DFT results

With LAK with a full core hole on r²SCAN geometries, we obtain for an O atom (neighbours Zn at 1.91 Å (which has 4 O), Zn at 1.91 Å (4 O), Zn at 1.95 Å (4 O)) in amorphous Ga-Zn oxide (Ga:Zn = 1:2) (defect-free, quenched sample 4, 1 eV broadening, energy scale calibrated to ZnO's measured peak) (remark: not checked against measurements; a learned potential made the glass) an O K-edge XAS peak cross-section (1st of 4 peaks) of 1.03 Mb, an O K-edge absorption cross section at the 2nd of 4 peaks of 0.96 Mb, a σ_peak (O K-edge XAS, peak 3 of 4) of 0.45 Mb and an oxygen K-edge X-ray absorption cross section at peak 4 of 4 of 0.42 Mb. With r²SCAN with a full core hole, we obtain for an O atom (of a hydroxyl; neighbours In at 2.15 Å (which has 5 O), In at 2.16 Å (5 O), In at 2.33 Å (6 O); H at 0.968 Å; 0.97 Å from the defect) at interstitial H (charge +1; as a hydroxyl; nearest metals In at 2.7 Å, In at 2.7 Å, In at 2.9 Å, Zn at 3.1 Å and In at 3.1 Å) in amorphous In-Ga-Zn-O (In:Ga:Zn = 10:1:1) (1 eV broadening, energy scale calibrated to ZnO's measured peak) (remark: not checked against measurements; a learned potential made the glass) an O K-edge XAS peak cross-section (1st of 3 peaks) of 1.67 Mb, an O K-edge absorption cross section at the 2nd of 3 peaks of 0.75 Mb and a σ_peak (O K-edge XAS, peak 3 of 3) of 0.74 Mb. With LAK with a full core hole on r²SCAN geometries, we obtain for an O atom (of a hydroxyl; neighbours In at 2.09 Å (which has 5 O), In at 2.14 Å (6 O), In at 2.55 Å (6 O); H at 0.992 Å; 0.99 Å from the defect) at interstitial H (charge +1; as a hydroxyl; nearest metals In at 2.5 Å, In at 2.5 Å, In at 2.8 Å, In at 3.0 Å and In at 3.1 Å) in In-Ga-O in the amorphous phase (In:Ga at. ratio 2:1) (1 eV broadening, energy scale calibrated to ZnO's measured peak) (remark: not checked against measurements; a learned potential made the glass) an O K-edge XAS peak cross-section (1st of 3 peaks) of 0.75 Mb, an O K-edge absorption cross section at the 2nd of 3 peaks of 1.35 Mb and a σ_peak (O K-edge XAS, peak 3 of 3) of 1.07 Mb. Calculations on an O atom (neighbours In at 2.07 Å (which has 5 O), In at 2.16 Å (5 O), In at 2.21 Å (6 O), Zn at 2.37 Å (6 O)) in amorphous In-Ga-Zn-O (In:Ga:Zn = 2:1:3) (defect-free, quenched sample 2, 1 eV broadening, energy scale calibrated to ZnO's measured peak) with r²SCAN with a full core hole (remark: not checked against measurements; a learned potential made the glass) yield an O K-edge XAS peak cross-section (1st of 4 peaks) of 0.79 Mb, an O K-edge absorption cross section at the 2nd of 4 peaks of 0.98 Mb, a σ_peak (O K-edge XAS, peak 3 of 4) of 0.62 Mb and an oxygen K-edge X-ray absorption cross section at peak 4 of 4 of 0.36 Mb. With r²SCAN with a full core hole, we obtain for an O atom (of a hydroxyl; neighbours Ga at 1.89 Å (which has 4 O), Zn at 2.17 Å (5 O), In at 2.19 Å (5 O); H at 1.012 Å; 1.01 Å from the defect) at interstitial H (charge +1; as a hydroxyl; nearest metals Ga at 2.5 Å, In at 2.6 Å, In at 2.6 Å, Zn at 2.8 Å and In at 2.9 Å) in amorphous In-Ga-Zn-O (In:Ga:Zn = 2:1:1) (1 eV broadening, energy scale calibrated to ZnO's measured peak) (remark: not checked against measurements; a learned potential made the glass) an O K-edge XAS peak cross-section (1st of 2 peaks) of 0.87 Mb and an O K-edge absorption cross section at the 2nd of 2 peaks of 1.35 Mb. Calculations on an O atom (neighbours Ga at 1.82 Å (which has 4 O), Zn at 1.88 Å (3 O), In at 2.54 Å (4 O); 3.37 Å from the defect) at an O vacancy (charge 0; the missing O was bonded to 2 In and 1 Ga; nearest metals In at 1.5 Å, Ga at 1.9 Å, Zn at 3.0 Å, In at 3.1 Å and Ga at 3.4 Å) in low-density a-InGaZnO4 model with ρ = 4.75 g·cm⁻³ (1 eV broadening, energy scale calibrated to ZnO's measured peak) with r²SCAN with half a core hole (remark: not checked against measurements; a learned potential made the glass; includes a lasting rearrangement of the glass) yield an O K-edge XAS peak cross-section (1st of 3 peaks) of 1.56 Mb, an O K-edge absorption cross section at the 2nd of 3 peaks of 0.54 Mb and a σ_peak (O K-edge XAS, peak 3 of 3) of 0.66 Mb. Calculations on an O atom (neighbours Zn at 1.91 Å (which has 4 O), In at 2.11 Å (5 O), In at 2.19 Å (6 O)) in amorphous In-Ga-Zn-O (In:Ga:Zn = 1:4:1) (defect-free, quenched sample 4, 1 eV broadening, energy scale calibrated to ZnO's measured peak) with LAK with a full core hole on r²SCAN geometries (remark: not checked against measurements; a learned potential made the glass) yield an O K-edge XAS peak cross-section (1st of 4 peaks) of 1.21 Mb, an O K-edge absorption cross section at the 2nd of 4 peaks of 0.65 Mb, a σ_peak (O K-edge XAS, peak 3 of 4) of 0.58 Mb and an oxygen K-edge X-ray absorption cross section at peak 4 of 4 of 0.42 Mb. With r²SCAN with half a core hole, we obtain for an O atom (neighbours Ga at 1.95 Å (which has 5 O), In at 2.18 Å (6 O), In at 2.18 Å (6 O), In at 2.32 Å (5 O)) in amorphous In-Ga-Zn-O (In:Ga:Zn = 2:3:1) (defect-free, quenched sample 4, 1 eV broadening, energy scale calibrated to ZnO's measured peak) (remark: not checked against measurements; a learned potential made the glass) an O K-edge XAS peak cross-section (1st of 4 peaks) of 0.80 Mb, an O K-edge absorption cross section at the 2nd of 4 peaks of 1.07 Mb, a σ_peak (O K-edge XAS, peak 3 of 4) of 1.21 Mb and an oxygen K-edge X-ray absorption cross section at peak 4 of 4 of 0.43 Mb. Calculations on an O atom (neighbours Ga at 1.83 Å (which has 4 O), Zn at 1.98 Å (4 O), In at 2.11 Å (5 O)) in amorphous In-Ga-Zn-O (In:Ga:Zn = 1:1:2) (defect-free, quenched sample 8, 1 eV broadening, energy scale calibrated to ZnO's measured peak) with r²SCAN with half a core hole (remark: not checked against measurements; a learned potential made the glass) yield an O K-edge XAS peak cross-section (1st of 2 peaks) of 0.66 Mb and an O K-edge absorption cross section at the 2nd of 2 peaks of 0.99 Mb. Calculations on an O atom (of a hydroxyl; neighbours Zn at 1.94 Å (which has 4 O), In at 2.06 Å (6 O); H at 0.999 Å; 1.0 Å from the defect) at interstitial H (charge +1; as a hydroxyl; nearest metals Zn at 2.3 Å, Zn at 2.5 Å, In at 2.6 Å, In at 2.9 Å and Zn at 2.9 Å) in amorphous In-Zn oxide (In:Zn = 1:3) (1 eV broadening, energy scale calibrated to ZnO's measured peak) with LAK with a full core hole on r²SCAN geometries (remark: not checked against measurements; a learned potential made the glass; includes a lasting rearrangement of the glass) yield an O K-edge XAS peak cross-section (1st of 2 peaks) of 0.95 Mb and an O K-edge absorption cross section at the 2nd of 2 peaks of 1.24 Mb. With r²SCAN with a full core hole, we obtain for an O atom (of a hydroxyl; neighbours Zn at 2.08 Å (which has 5 O), In at 2.16 Å (6 O); H at 0.976 Å; 0.98 Å from the defect) at interstitial H (charge +1; as a hydroxyl; nearest metals In at 2.4 Å, In at 2.4 Å, Ga at 2.4 Å, Zn at 2.6 Å and Zn at 3.2 Å) in amorphous In-Ga-Zn-O (In:Ga:Zn = 3:1:2) (1 eV broadening, energy scale calibrated to ZnO's measured peak) (remark: not checked against measurements; a learned potential made the glass) an O K-edge XAS peak cross-section (1st of 2 peaks) of 1.34 Mb and an O K-edge absorption cross section at the 2nd of 2 peaks of 0.82 Mb. With r²SCAN with a full core hole, we obtain for an O atom (neighbours Ga at 1.85 Å (which has 4 O), Ga at 1.87 Å (4 O), Ga at 1.93 Å (4 O)) in amorphous Ga2O3 (a-Ga2O3) (defect-free, quenched sample 6, 1 eV broadening, energy scale calibrated to ZnO's measured peak) (remark: not checked against measurements; a learned potential made the glass) an O K-edge XAS peak cross-section (1st of 3 peaks) of 1.14 Mb, an O K-edge absorption cross section at the 2nd of 3 peaks of 1.41 Mb and a σ_peak (O K-edge XAS, peak 3 of 3) of 0.49 Mb. With LAK with a full core hole on r²SCAN geometries, we obtain for an O atom (neighbours Ga at 1.82 Å (which has 4 O), Ga at 1.90 Å (4 O), Zn at 2.03 Å (4 O)) in Ga-Zn-O in the amorphous phase (Ga:Zn at. ratio 5:1) (defect-free, quenched sample 4, 1 eV broadening, energy scale calibrated to ZnO's measured peak) (remark: not checked against measurements; a learned potential made the glass) an O K-edge XAS peak cross-section (1st of 4 peaks) of 1.09 Mb, an O K-edge absorption cross section at the 2nd of 4 peaks of 1.00 Mb, a σ_peak (O K-edge XAS, peak 3 of 4) of 0.76 Mb and an oxygen K-edge X-ray absorption cross section at peak 4 of 4 of 0.40 Mb. Calculations on an O atom (neighbours Ga at 1.88 Å (which has 4 O), Zn at 2.07 Å (4 O), In at 2.10 Å (4 O), Zn at 2.49 Å (5 O); 2.48 Å from the defect) at an O vacancy (charge +2; the missing O was bonded to 1 In, 1 Ga and 2 Zn; nearest metals In at 2.2 Å, Zn at 2.3 Å, Ga at 2.5 Å, Zn at 2.6 Å and In at 3.6 Å) in amorphous In-Ga-Zn-O (In:Ga:Zn = 3:2:1) (1 eV broadening, energy scale calibrated to ZnO's measured peak) with r²SCAN with half a core hole (remark: not checked against measurements; a learned potential made the glass; includes a lasting rearrangement of the glass) yield an O K-edge XAS peak cross-section (1st of 2 peaks) of 1.29 Mb and an O K-edge absorption cross section at the 2nd of 2 peaks of 1.03 Mb. With LAK with a full core hole on r²SCAN geometries, we obtain for an O atom (neighbours Ga at 1.82 Å (which has 4 O), Zn at 1.99 Å (4 O), Zn at 2.07 Å (4 O), Zn at 2.10 Å (4 O)) in amorphous Ga-Zn oxide (Ga:Zn = 1:5) (defect-free, quenched sample 5, 1 eV broadening, energy scale calibrated to ZnO's measured peak) (remark: not checked against measurements; a learned potential made the glass) an O K-edge XAS peak cross-section (1st of 3 peaks) of 1.40 Mb, an O K-edge absorption cross section at the 2nd of 3 peaks of 0.79 Mb and a σ_peak (O K-edge XAS, peak 3 of 3) of 0.44 Mb. With r²SCAN with a full core hole, we obtain for an O atom (of a hydroxyl; neighbours Ga at 1.90 Å (which has 5 O), Zn at 2.02 Å (4 O); H at 0.973 Å; 0.97 Å from the defect) at interstitial H (charge +1; as a hydroxyl; nearest metals Ga at 2.4 Å, Ga at 2.4 Å, Zn at 2.5 Å, Zn at 2.6 Å and Zn at 2.9 Å) in amorphous Ga-Zn oxide (Ga:Zn = 1:1) (1 eV broadening, energy scale calibrated to ZnO's measured peak) (remark: not checked against measurements; a learned potential made the glass) an O K-edge XAS peak cross-section (1st of 2 peaks) of 1.28 Mb and an O K-edge absorption cross section at the 2nd of 2 peaks of 0.99 Mb.